Computed values

At the hybrid DFT (HSE06) level, V(Ti) (q = 0) (6-fold site) in Ti10PdSb5 [C2, #5] (32-atom supercell, elemental reference states) (remark: doubtful: it includes the strain energy of another functional's geometry) shows an E_form of 2.01 eV.

At the DFT (r2SCAN) level, MgPt4Pd4 [I4/mmm, #139] shows a N(E) within ~0.4 eV of E_F of 0.963 states/eV per atom.